{"formula": "Ca2IrAuC", "sg": "P4/mmm", "xc": "hybrid DFT (HSE06)", "calculated band gap [eV]": 0.00}
{"formula": "NaSr3OsO6", "sg": "R-3c", "xc": "hybrid DFT (HSE06)", "calculated band gap [eV]": 2.78}
{"formula": "C7H13ClOPdS", "sg": "P-1", "xc": "r2SCAN+rVV10", "calculated band gap [eV]": 2.19}
{"formula": "C16H17CuNO4S", "sg": "P-1", "xc": "hybrid DFT (HSE06)", "calculated band gap [eV]": 3.01}
{"formula": "Y4CaSrS8", "sg": "R3m", "xc": "hybrid DFT (HSE06)", "calculated band gap [eV]": 3.46}
{"formula": "PaTeClO6", "sg": "Imma", "xc": "hybrid DFT (HSE06)", "calculated band gap [eV]": 3.46}
{"formula": "MnY3K3S8", "sg": "R-3m", "xc": "hybrid DFT (HSE06)", "calculated band gap [eV]": 1.27}
{"formula": "V6P7O24", "sg": "P2_1/m", "xc": "hybrid DFT (HSE06)", "calculated band gap [eV]": 0.00}
{"formula": "CuPd5Sc6", "sg": "Immm", "xc": "DFT (r2SCAN)", "calculated band gap [eV]": 0.00}
{"formula": "C10H9BrClNO2", "sg": "P2_1", "xc": "hybrid DFT (HSE06)", "calculated band gap [eV]": 4.91}
{"formula": "MgCu2O4", "sg": "Cmcm", "xc": "hybrid DFT (HSE06)", "calculated band gap [eV]": 1.72}
{"formula": "Sn2Mg2CaBa", "sg": "P-3m1", "xc": "hybrid DFT (HSE06)", "calculated band gap [eV]": 0.00}